First-principles data

* second intermediate in the aqueous cleavage of the Ge-S bond of Ge(OH)3-SGeH3 (a cluster model of sulfur-passivated germanium) by HF with H3O⁺, 3 further explicit waters, etchant at 1 mol/L, its parts already together, associative path; at this point: adduct: ωB97M-V/SMD//B3LYP-D4 Ge-S Wiberg bond order (bond to the leaving group) 0.41, intrinsic atomic orbital charge on the central Ge 1.70 e, intrinsic atomic orbital charge on the leaving S -0.19 e, Ge-F Wiberg bond order (new bond) 0.55
* Br-adsorbed Si(100) (θ = 8.5 Br/nm², clean starting surface: p(2×2), buckled dimers), reaction HBr(g) → Br(surface) + 1/2 H2(g), 1.18 nm² slab cell: rev-vdW-DF2//r²SCAN+rVV10 (remark: r2SCAN+rVV10 missed its lab check on metals; a rebuilt layer, which a real surface needn't reach) mean reaction energy (from zero up to this coverage) -1.39 eV
* one Ni atom on free-standing pristine monolayer h-BN: rev-vdW-DF2 on r²SCAN+rVV10 geometries (remark: not checked against measurements) barrier to pass through the sheet from where it lands 5.16 eV
* Ba3Al2Sn2 in Immm, #71, r2SCAN-relaxed structure, a < b < c: LAK ballistic conductance per area (across the (111) plane) 0.177 ×10¹⁵ S/m²